Q: What does DFT-r2SCAN give for the calcium arsenate fluoride(100) surface (space group P-1) (terminated by a half-occupied layer of Ca, with 2 O, O and Ca₃As₃O₄F beneath, from the bulk band edges)?
A: The electron affinity χ is 1.42 eV.

Task: estimate the DFT-HSE06 result for the Sr₈Bi₄OF₂(103) surface (space group I4/mmm) (Sr-terminated, with F beneath, from the bulk band edges).
Answer: electron affinity χ 1.11 eV

Q: What does DFT-r2SCAN give for the Sm₂SCl₄(110) surface (space group C2/c) (Cl-terminated, with SmCl₂ beneath, from the bulk band edges) (remark: 4f levels left out)?
A: The electron affinity χ is 2.74 eV.

Task: estimate the r²SCAN+rVV10 result for the ordered MgSnAs₁.₅P₀.₅(001) surface (space group C2) (terminated by a half-occupied layer of As, with Mg beneath, from the bulk band edges).
Answer: electron affinity χ 3.65 eV

Task: estimate the DFT-r2SCAN result for the (010) surface of Bi2Mo3O12 (space group P21/c) (ending in O over 5 O, from the bulk band edges).
Answer: electron affinity χ 4.70 eV

Task: estimate the DFT-HSE06 result for the orthorhombic lanthanum chromite(001) surface (terminated by 2 O, with O beneath, from the bulk band edges).
Answer: electron affinity χ 1.71 eV

Task: estimate the DFT-r2SCAN result for the aluminum selenite(10-10) surface (space group P6₃/m) (O-terminated, with Se and 2 O beneath, from the bulk band edges).
Answer: electron affinity χ 2.96 eV

Task: estimate the DFT-HSE06 result for the ordered Mg₀.₂₅Cd₀.₅Zn₀.₂₅Se(001) surface (space group I-4) (terminated by Cd (out of MgCd), with 2 Se beneath, from the bulk band edges).
Answer: electron affinity χ 3.83 eV

Task: estimate the DFT-r2SCAN result for the ullmannite-type IrSbSe(100) surface (SbSe-terminated, with 2 Ir beneath, from the bulk band edges).
Answer: electron affinity χ 4.08 eV

Task: estimate the r²SCAN+rVV10 result for the Nd₃Au₃Bi₄(100) surface (space group I-43d) (terminated by 2 Bi, with Nd₂Au₂ beneath, from the bulk band edges) (remark: 4f levels left out).
Answer: electron affinity χ 3.92 eV

Q: What does DFT-HSE06 give for the niobium nitride(103) surface (space group I4₁md) (N-terminated, with NbN beneath, from the bulk band edges)?
A: The electron affinity χ is 3.18 eV.

Task: estimate the DFT-r2SCAN result for the (001) surface of Ca3AlP3 (space group Pnma) (ending in half a plane of Ca over Ca, from the bulk band edges).
Answer: electron affinity χ 1.35 eV

Task: estimate the DFT-HSE06 result for the α-ruthenium tetraphosphide(111) surface (space group P2₁/c) (P-terminated, with 2 P, P and 2 Ru beneath, from the bulk band edges).
Answer: electron affinity χ 4.06 eV

Q: What does DFT-HSE06 give for the (110) surface of C18H12Lu2O14 (space group P-1) (ending in half a plane of H2O2 over H, half a plane of H2O2 and 2 C, from the bulk band edges)?
A: The electron affinity χ is 3.36 eV.

Task: estimate the DFT-r2SCAN result for the silver lanthanum tungstate(11-1) surface (space group C2/m) (terminated by 2 O, with WO beneath, from the bulk band edges).
Answer: electron affinity χ 3.16 eV

As measured, BaTiO3 (phase not stated) has an electron affinity of 3.82 eV (conduction band minimum relative to vacuum).
Task: estimate the DFT-r2SCAN result for the (100) surface of BaTiO3 (space group Amm2) (ending in half a plane of BaO over TiO2, from the bulk band edges).
Answer: electron affinity χ 1.44 eV